Task: estimate the HSE06@PBE result for Pb3Cl5Br [Cmc2_1] (pressurized to 4.5 GPa).
Answer: calculated direct band gap 3.795 eV